DFT results

formula	space group	method	shear modulus G [GPa]	E [GPa]
Ti2CrGa5	P4/mmm, #123	r2SCAN	71	175
CoPd5Bi4Se4	C2, #5	r2SCAN	13	37
Ba4Zn3Fe2Si3O16	P2_1, #4	r2SCAN	37	96
Mn2Pt	Cmcm, #63	r2SCAN	70	180
MgNiRuO4	Imma	r2SCAN+U	57	154
Hf4TaBC4	I4/m, #87	r2SCAN	185	444
MgMn3CoNi3	Pmmm, #47	r2SCAN	94	233
orthorhombic perovskite yttrium scandate	-	r2SCAN	89	230
Al(AsF6)F2	C2/m, #12	r2SCAN	26	65
LiFeAlH6	R3, #146	r2SCAN	35	85
Cu3PSe2S2	Pmn2_1, #31	r2SCAN	34	90
CuMn(CO3)2	C2/m	r2SCAN+U	23	61
Ni12Al11Si	P4/mmm, #123	r2SCAN	85	221
Ba2MnAuTe2F3	C2/m, #12	r2SCAN+rVV10	16	42
Al2Mo4O9	P-3c1, #165	r2SCAN+U	98	255
LiMgSc5V2N8	P2/m, #10	r2SCAN	147	352
Ca2Mg3CdNiS7	R3m, #160	r2SCAN	47	117
Y2BeO4	P2_1/c, #14	r2SCAN	83	212
Mn2FeGeO6	Pna2_1, #33	r2SCAN+U	62	163
CoPd5CuGaS2	I-4m2, #119	r2SCAN	39	106
ZnGa2SiAs4	I-42m, #121	r2SCAN	48	119
LiLaGe	P6_3mc, #186	r2SCAN	39	95
VPd6Sb	Fm-3m, #225	r2SCAN	66	175
CuRhO3	P-1	r2SCAN+U+rVV10	61	164